Calculations on an isolated Ir adatom on Hf(0001) with r2SCAN+rVV10 (remark: this method missed its lab check on barriers; the program warned about an electronic state; the slab's magnetism may be an artefact) yield a lowest hopping diffusion barrier of 0.342 eV.
With PBEsol on HSE06 geometries, we obtain for a strontium atom occupying a zirconium lattice site next to an oxygen monovacancy (Sr_Zr–V_O) in monoclinic ZrO2 in P21/c (charge +1, spin 1/2, on the O site with 3 Zr at a mean 2.09 Å, about C1 symmetry, nucleus: Zr with 7 O at 2.03 to 2.26 Å, 2.17 Å from the atom with the most spin) (remark: this charge is never the stable one; the isotropic part lacks core polarization) a b(⁹¹Zr) (axial hf coupling, A∥ = a + 2b) of -2.76 MHz.
Calculations on HfS2 (P-3m1) with Cl on 1.04% of the S sites (3.1×10²⁰ cm⁻³) (bulk layered crystal, periodic array of neutral dopants, at the undoped r2SCAN+rVV10 lattice, no spin-orbit coupling) with TASK on r2SCAN+rVV10 geometries (remark: not checked against measurements) yield a n/N_D of 1.
With r²SCAN, we obtain for diffusion of the pair of substitutional O and a vacancy on N sites along the Σ11 (113)[1-10] symmetric tilt grain boundary in rock-salt TiN (remark: not checked against measurements) a ΔE_m ([1-10]) of 2.17 eV, a ΔE_m ([33-2]) of 2.83 eV, a migration barrier along the easiest direction, referenced to bulk of -1.23 eV and a migration barrier in the easiest direction minus the bulk's, plus the segregation energy of -2.13 eV.
With HSE06 ΔSCF on r2SCAN+rVV10 geometries, we obtain for a Si atom (bonded to 3 Cl and Si, and to 2 O of the surface) of intact adsorbed Si2Cl6 on amorphous HfO2 with 6.7 OH per nm² (coverage 0.84 per nm²) (remark: not checked against measurements; one small patch, and a learned potential made the glass; at best metastable, as a reacted form is lower) a Si 2p3/2 binding energy shift relative to Si bonded to 3 Cl and Si in gas-phase Si2Cl6 of -2.18 eV.
With DD-r2SCAN, we obtain for an oxygen monovacancy next to an interstitial hydrogen atom (V_O–H_i) in HfZrO4 in Pc (at an O site coordinated by 2 Hf and 1 Zr (mean distance 2.11 Å), magnetic moment 1 μB in charge state +2 and 0 μB in charge state +1, metastable configuration in charge state +1) (remark: one charge is never the lowest (negative U); the pair isn't bound at some charges; such values missed their lab check) a ΔE_rel at q = +2, initial geometry q = +1 of 0.98 eV, an electron–phonon coupling strength (Huang–Rhys factor) in charge state +2, from the geometry of charge state +1 of 30, an effective phonon energy at charge +2, +2/+1 configuration coordinate of 26 meV, a ΔE_rel at q = +1, initial geometry q = +2 of 0.89 eV, an electron–phonon coupling strength (Huang–Rhys factor) in charge state +1, from the geometry of charge state +2 of 27 and an effective phonon energy at charge +1, +2/+1 configuration coordinate of 25 meV.
With HSE06, we obtain for a calcium atom occupying an aluminum lattice site next to a nitrogen atom occupying an oxygen lattice site (Ca_Al–N_O) in α-Al2O3 (charge state -1, total spin 1/2, approximate point group C1) a total spin population on the Al atoms of 0.00 electrons, a total spin population on the Ca atoms of 0.03 electrons, a total spin population on the N atoms of 0.85 electrons and a total spin population on the O atoms of 0.12 electrons.
Calculations on interstitial-type O defect near the boundary of non-crystalline Al2O3 on non-crystalline In3GaZn2O8 (d = 2.2 Å from interface 1 (a-Al2O3 side), Al_1In_1O_1 neighbour shell at q = +2, Al_2In_1 at q = -2) with HSE06 (remark: one site in one model) yield a net spin magnetic moment in charge state +1 of 1 μ_B, a shortest bond length of the O atom, to O, charge state +1 of 1.302 Å, an intrinsic atomic orbital (IAO) partial charge of O in charge state +1 of -0.22 e and a largest Hirshfeld-projected spin on any one atom, an O atom, charge state +1 of 0.53 μ_B.